First-principles data

Q: What does r²SCAN+rVV10 give for the $\mathrm{Ni_{Mn}}$ defect in BaSrMn$_{2}$O$_{5}$ (P4/mmm, #123) (1 in 8) (remark: not the ground state)?
A: The DOS near E$_{F}$ (about ±0.4 eV) is 0.161 states/eV per atom, the degree of spin polarisation around E$_{F}$ is 86.30 %, the total magnetic moment per cell is 29 μ_B and the maximum local spin moment is 3.438 μ_B.

Task: estimate the rSCAN result for the $\mathrm{Mn_{Cr}}$ defect in C15 TaCr$_{2}$ (1 in 16).
Answer: DOS near E$_{F}$ (about ±0.4 eV) 1.039 states/eV per atom

Task: estimate the PBEsol result for RuRhPtAl$_{3}$ (Amm2, #38).
Answer: DOS near E$_{F}$ (about ±0.4 eV) 0.231 states/eV per atom

Q: What does r2SCAN give for TaRhSi (Pnma, #62) (remark: doubtful: the average over energy may be far from the value at the Fermi level itself, and can even change the other way)?
A: The DOS near E$_{F}$ (about ±0.4 eV) is 0.298 states/eV per atom.